[DFT (r2SCAN)] RbSc15O4 (P-6m2): area fraction of the dominant facet family in the Wulff shape = 84 %, elongation of the Wulff shape = 1
[r2SCAN+D4] Cd2GeI6 (#164): area fraction of the dominant facet family in the Wulff shape = 44 %, equilibrium crystal shape (ECS) flatness = 2.18, elongation of the Wulff shape = 1
[DFT (r2SCAN)] Ti5Al3Bi (I4/mmm): area fraction of the dominant facet family in the Wulff shape = 57 %, elongation of the Wulff shape = 1
[DFT (r2SCAN)] RbHf2Ti3C4O2 (#164): area fraction of the dominant facet family in the Wulff shape = 79 %, elongation of the Wulff shape = 1, sphericity (Wulff construction) = 0.50, E_form (5 nm NP) = -1.473 eV atom⁻¹
[DFT (r2SCAN)] AgNiO2 (silver nickel oxide) (#12): area fraction of the dominant facet family in the Wulff shape = 65 %
[r2SCAN+U] Na2Ni3O7 (P-1): area fraction of the dominant facet family in the Wulff shape = 31 %, equilibrium crystal shape (ECS) flatness = 1.84, elongation of the Wulff shape = 1.03, sphericity (Wulff construction) = 0.86
[DFT (r2SCAN)] Ba10Tb20O39(O2) (#6): area fraction of the dominant facet family in the Wulff shape = 51 %
[DFT (r2SCAN)] RbHf5Zr2N8 (#187): area fraction of the dominant facet family in the Wulff shape = 65 %, elongation of the Wulff shape = 1, E_form (5 nm NP) = -1.647 eV atom⁻¹
[r2SCAN+rVV10] NaTb2Mg2Zr4B10 (#164): area fraction of the dominant facet family in the Wulff shape = 64 %, elongation of the Wulff shape = 1
[DFT (r2SCAN)] RbHf4N5 (R-3m): area fraction of the dominant facet family in the Wulff shape = 67 %, elongation of the Wulff shape = 1, sphericity (Wulff construction) = 0.60
[r2SCAN+rVV10] NaTb2Mg2Nb3B12 (#187): area fraction of the dominant facet family in the Wulff shape = 62 %, elongation of the Wulff shape = 1, E_form (5 nm NP) = -0.455 eV atom⁻¹
[DFT (r2SCAN)] RbAl6Si2F27 (#5): area fraction of the dominant facet family in the Wulff shape = 53 %, average surface energy of the equilibrium crystal shape = 0.58 J m⁻²
[DFT (r2SCAN)] CsRbSc6Hf8N16 (#10) (remark: with most of the surface rearranged): area fraction of the dominant facet family in the Wulff shape = 90 %, equilibrium crystal shape (ECS) flatness = 19.19, elongation of the Wulff shape = 1, sphericity (Wulff construction) = 0.30
[DFT (r2SCAN)] UB6O12 (#148) (remark: with most of the surface rearranged): area fraction of the dominant facet family in the Wulff shape = 81 %, equilibrium crystal shape (ECS) flatness = 9.8, elongation of the Wulff shape = 1
[r2SCAN+rVV10] Rb2NaLiCa4I12 (#12) (remark: with most of the surface rearranged): area fraction of the dominant facet family in the Wulff shape = 61 %, equilibrium crystal shape (ECS) flatness = 3.45, elongation of the Wulff shape = 1.06, E_form (5 nm NP) = -1.656 eV atom⁻¹
[DFT (r2SCAN)] Ta4Ga2C3 (#164): area fraction of the dominant facet family in the Wulff shape = 43 %, elongation of the Wulff shape = 1, sphericity (Wulff construction) = 0.86
[DFT (r2SCAN)] Sc6Ta3C8Br (#164), face: (0 1 6): area fraction of the dominant facet family in the Wulff shape = 69 %, elongation of the Wulff shape = 1, sphericity (Wulff construction) = 0.58, E_form (5 nm NP) = -0.768 eV atom⁻¹, relative area of the {016} form in the equilibrium morphology = 31 %
[DFT (r2SCAN)] Sr3Ru3O13 (#2) (remark: with most of the surface rearranged): area fraction of the dominant facet family in the Wulff shape = 52 %, average surface energy of the equilibrium crystal shape = 0.36 J m⁻², E_form (5 nm NP) = -1.641 eV atom⁻¹, sphericity (Wulff construction) = 0.80
[r2SCAN+rVV10] CsTa24Si6Te24 (#83): area fraction of the dominant facet family in the Wulff shape = 69 %, equilibrium crystal shape (ECS) flatness = 1, elongation of the Wulff shape = 9.55, sphericity (Wulff construction) = 0.59, E_form (5 nm NP) = -0.531 eV atom⁻¹
[DFT (r2SCAN)] Sc4NbC4Br (#166): area fraction of the dominant facet family in the Wulff shape = 58 %, elongation of the Wulff shape = 1, sphericity (Wulff construction) = 0.67, E_form (5 nm NP) = -0.793 eV atom⁻¹
[DFT (r2SCAN)] RbTlCa2Re2O10 (#129): area fraction of the dominant facet family in the Wulff shape = 68 %, equilibrium crystal shape (ECS) flatness = 5.18, elongation of the Wulff shape = 1, E_form (5 nm NP) = -2.176 eV atom⁻¹
[r2SCAN+rVV10] CsK2In2AlSe6 (#5): area fraction of the dominant facet family in the Wulff shape = 58 %, average surface energy of the equilibrium crystal shape = 0.28 J m⁻²
[DFT (r2SCAN)] RbHf7N8 (#187): area fraction of the dominant facet family in the Wulff shape = 73 %
[DFT (PBEsol)] AgAl2O4 (#11), face: (1 1 -2): area fraction of the dominant facet family in the Wulff shape = 74 %, elongation of the Wulff shape = 1.01